* AlInAs2 [P-3m1, #164]: optB88-vdW density of states within about 0.2 eV of the Fermi level 0.456 states/eV per atom
* Ti2Cl3I3 [Amm2, #38], -1% uniaxial strain along [100]: PBE+D3(BJ) (remark: doubtful) density of states within about 0.2 eV of the Fermi level 0.563 states/eV per atom, spin polarisation near the Fermi level 49.71 %
* TaSnSe3Te [P3m1, #156]: rVV10 density of states within about 0.2 eV of the Fermi level 0.728 states/eV per atom
* TiTaTe4 [P-3m1, #164], -3% uniaxial strain along [11-20]: PBE+D3(BJ) density of states within about 0.2 eV of the Fermi level 0.609 states/eV per atom, energy relative to the unstrained cell 6.883 meV/atom, uniaxial stress, positive in tension -2.724 GPa
* ZrCo3P2 [P6/mmm, #191]: r2SCAN meta-GGA density of states within about 0.2 eV of the Fermi level 0.688 states/eV per atom, spin polarisation near the Fermi level 48.69 %, largest spin moment on one atom 0.434 μB
* Fe2PtNi [P2/m, #10]: r2SCAN meta-GGA density of states within about 0.2 eV of the Fermi level 0.857 states/eV per atom, spin polarisation near the Fermi level -64.04 %, largest spin moment on one atom 3.044 μB
* GeSb2Te4 [R-3m], +1.2% biaxial strain in the (0001) plane: r2SCAN meta-GGA (remark: doubtful) density of states within about 0.2 eV of the Fermi level 0.343 states/eV per atom
* HgGaSSe, two-dimensional structure, +2% biaxial strain in its plane: r2SCAN meta-GGA density of states within about 0.2 eV of the Fermi level 0.449 states/eV per atom
* SnPbSi2Ge4 [Fmm2, #42], -4.5% biaxial strain in the (001) plane: DFT-LDA density of states within about 0.2 eV of the Fermi level 0.066 states/eV per atom, energy relative to the unstrained cell 40.01 meV/atom, mean in-plane stress, positive in tension -6.177 GPa
* PtPd3 [R-3m]: DFT (PBE) density of states within about 0.2 eV of the Fermi level 1.932 states/eV per atom, mean Fermi velocity 3.086 10⁵ m/s
* AuCd [P6_3/mmc, #194]: DFT-LDA density of states within about 0.2 eV of the Fermi level 0.268 states/eV per atom, mean Fermi velocity 11.16 10⁵ m/s
* Ta3Ru3P2 [Pm, #6]: DFT-LDA density of states within about 0.2 eV of the Fermi level 0.408 states/eV per atom
* NiAs-type molybdenum mononitride [P6_3/mmc, #194], at 7.5 GPa: optB86b-vdW density of states within about 0.2 eV of the Fermi level 0.467 states/eV per atom, mean Fermi velocity 6.955 10⁵ m/s
* PdCoNi [I4mm, #107], on the lattice of FeCoNi: DFT (PBEsol) density of states within about 0.2 eV of the Fermi level 1.213 states/eV per atom, mean Fermi velocity 2.010 10⁵ m/s, spin polarisation near the Fermi level -72.56 %, largest spin moment on one atom 1.806 μB
* zirconium(IV) telluride [P6_3/mmc, #194]: PBE+D3(BJ) (remark: doubtful) density of states within about 0.2 eV of the Fermi level 0.329 states/eV per atom
* Ag2CoAl [P4/mmm, #123], at 6 GPa: r2SCAN meta-GGA (remark: doubtful) density of states within about 0.2 eV of the Fermi level 0.537 states/eV per atom
* AlBNP [P-6m2]: rev-vdW-DF2 density of states within about 0.2 eV of the Fermi level 0.250 states/eV per atom
* CuGaAsCl, two-dimensional structure: RPBE density of states within about 0.2 eV of the Fermi level 0.513 states/eV per atom
* SnReS2Se2 [P3m1, #156]: r2SCAN+rVV10 density of states within about 0.2 eV of the Fermi level 0.415 states/eV per atom
* HfTaNbC3 [P3m1, #156], -3% uniaxial strain along [0001], other dimensions held: rev-vdW-DF2 density of states within about 0.2 eV of the Fermi level 0.251 states/eV per atom, energy relative to the unstrained cell 18.54 meV/atom, uniaxial stress, positive in tension -17.66 GPa
* VSnS4, two-dimensional structure: LDA (VWN) density of states within about 0.2 eV of the Fermi level 0.483 states/eV per atom, spin polarisation near the Fermi level 23.59 %, largest spin moment on one atom 0.497 μB
* WNi2Al [Fm-3m, #225], at 8 GPa: DFT (PBE) density of states within about 0.2 eV of the Fermi level 0.641 states/eV per atom
* NiRhCl6 [C2, #5]: DFT (PBE) density of states within about 0.2 eV of the Fermi level 0.642 states/eV per atom, spin polarisation near the Fermi level 86.87 %, largest spin moment on one atom 0.986 μB
* MnCuTe2 [P-3m1, #164]: DFT (PBE) density of states within about 0.2 eV of the Fermi level 0.481 states/eV per atom, largest spin moment on one atom 3.727 μB